First-principles data

GGA-PBEsol predicts that a Co_Zn center in scandium zinc nitride Sc3ZnN2 in P63/mmc (1-in-8 replacement) (remark: doubtful) has a net magnetic moment of the simulation cell (spin only) of 1.151 Bohr magnetons and a max. atomic spin moment m_s of 1.138 Bohr magnetons.
TASK gives a Hf_Al center in zinc-blende AlN (with 3.7% hafnium) (remark: doubtful) a net magnetic moment of the simulation cell (spin only) of 0.318 Bohr magnetons and a max. atomic spin moment m_s of 0.066 Bohr magnetons.
HSE06 predicts that a Bi_Ti center in magnesium titanium oxide Mg2TiO4 in P4122 (1-in-4 replacement) (remark: doubtful) has a net magnetic moment of the simulation cell (spin only) of 0.000 Bohr magnetons and a max. atomic spin moment m_s of 0.000 Bohr magnetons.
r²SCAN predicts that Se substituting for Ag in delafossite AgInO2 in R-3m (1 in 16) has a net magnetic moment of the simulation cell (spin only) of 1 Bohr magnetons and a max. atomic spin moment m_s of 0.256 Bohr magnetons.
optB86b-vdW gives a V_Sc[0] center (site 1 of 3) in ordered YSc1.5In0.5N3 in Pm (supercell of 24 atoms) (remark: doubtful: the moment doesn't fit the electron count, so bands are partly filled on this k-mesh) a net magnetic moment of the simulation cell (spin only) of 0.774 Bohr magnetons and a max. atomic spin moment m_s of 0.176 Bohr magnetons.
r²SCAN gives a vanadium substitutional on Mo in magnesium molybdenum fluoride MgMoF6 in P-31c (1-in-6 replacement) (remark: doubtful: two programs disagree under PBEsol) a net magnetic moment of the simulation cell (spin only) of 11 Bohr magnetons.
DD-r2SCANH predicts that a Ge_As center (site 2 of 2) in In7P3As4 in R3 (1-in-8 replacement) (remark: doubtful) has a net magnetic moment of the simulation cell (spin only) of 1 Bohr magnetons.
r²SCAN gives a Si_Fe[0] center (next to 2 Mn and 6 Si) in manganese iron silicide MnFeSi in P3m1 (supercell of 36 atoms) (remark: not the ground state; doubtful) a net magnetic moment of the simulation cell (spin only) of 14 Bohr magnetons and a max. atomic spin moment m_s of 2.761 Bohr magnetons.
PBEsol+SOC gives Au substituting for P in Mg2PN3 in Cmc21 (1 in 6) a net magnetic moment of the simulation cell (spin only) of 1.921 Bohr magnetons, a max. atomic spin moment m_s of 0.432 Bohr magnetons and a magnitude of the largest atomic orbital magnetic moment of 0.128 Bohr magnetons.
HSE06 gives the Sc-Co-Al compound ScCo4Al in F-43m a net magnetic moment of the simulation cell (spin only) of 26.79 Bohr magnetons and a max. atomic spin moment m_s of 1.940 Bohr magnetons.
vdW-DF-cx gives a neutral O vacancy (1-fold site) in SrGeV2O8 in P-3 (36-atom cell) a net magnetic moment of the simulation cell (spin only) of 2 Bohr magnetons and a max. atomic spin moment m_s of 1.242 Bohr magnetons.
TASK predicts that Ag substituting for Pd in RaPdO3 in P63mc (1 in 6) has a net magnetic moment of the simulation cell (spin only) of 1.001 Bohr magnetons and a max. atomic spin moment m_s of 0.306 Bohr magnetons.
GGA-PBEsol gives a Ba_Y center in perovskite YGaO3 in Pnma (1-in-8 replacement) a net magnetic moment of the simulation cell (spin only) of 1 Bohr magnetons and a max. atomic spin moment m_s of 0.190 Bohr magnetons.
GGA-PBEsol predicts that a Te_Ta center in ferroelectric LiTaO3 in R3c (with 7.14% tellurium) has a net magnetic moment of the simulation cell (spin only) of 1 Bohr magnetons and a max. atomic spin moment m_s of 0.156 Bohr magnetons.
r²SCAN predicts that an Ag_Pd center in lanthanum palladium oxide La2Pd2O5 in P42/m (1-in-8 replacement) has a net magnetic moment of the simulation cell (spin only) of 1 Bohr magnetons and a max. atomic spin moment m_s of 0.339 Bohr magnetons.
r²SCAN predicts that a F_O center (3-fold site) in CsOsNO3 in Pnma (1-in-12 replacement) has a net magnetic moment of the simulation cell (spin only) of 1 Bohr magnetons.
r²SCAN gives a neutral Al vacancy (site 2 of 2) in InGaAl2P4 in R3m (32-atom cell) (remark: doubtful: the moment doesn't fit the electron count, so bands are partly filled on this k-mesh) a net magnetic moment of the simulation cell (spin only) of 1.655 Bohr magnetons and a max. atomic spin moment m_s of 0.253 Bohr magnetons.
r²SCAN predicts that a N_O center (next to 2 U) in potassium barium uranium oxide K4BaU3O12 in Im-3m (1-in-24 replacement) has a net magnetic moment of the simulation cell (spin only) of 1 Bohr magnetons and a max. atomic spin moment m_s of 0.695 Bohr magnetons.
GGA-PBEsol gives Pd substituting for Ca in K2NiF4-type Ca2SiO4 in I4/mmm (10% Pd) a net magnetic moment of the simulation cell (spin only) of 1.999 Bohr magnetons and a max. atomic spin moment m_s of 1.207 Bohr magnetons.
GGA-PBEsol predicts that a Bi_Si center in ordered Sn1.5Si1.5N4 in P-6 (1-in-6 replacement) (remark: doubtful) has a net magnetic moment of the simulation cell (spin only) of 0.312 Bohr magnetons and a max. atomic spin moment m_s of 0.060 Bohr magnetons.
GGA-PBEsol gives a V_Sc[0] center (site 2 of 2) in scandium gallium aluminum nitride Sc3GaAl2N6 in P-3m1 (supercell of 48 atoms) (remark: doubtful: the moment doesn't fit the electron count, so bands are partly filled on this k-mesh) a net magnetic moment of the simulation cell (spin only) of 1.401 Bohr magnetons and a max. atomic spin moment m_s of 0.117 Bohr magnetons.
rVV10 gives Nb substituting for In (site 2 of 2) in γ-InSe in R3m (1 in 14) a net magnetic moment of the simulation cell (spin only) of 2 Bohr magnetons and a max. atomic spin moment m_s of 1.180 Bohr magnetons.
r2SCAN+D3(BJ)-ATM predicts that a Rh_Ga center (site 2 of 2) in monoclinic Ga2S3 in Cc (1-in-12 replacement) has a net magnetic moment of the simulation cell (spin only) of 2 Bohr magnetons and a max. atomic spin moment m_s of 0.980 Bohr magnetons.
HSE06 predicts that a neutral V interstitial in V2Te3 in R-3c (30-atom cell) has a net magnetic moment of the simulation cell (spin only) of 1.316 Bohr magnetons and a max. atomic spin moment m_s of 2.521 Bohr magnetons.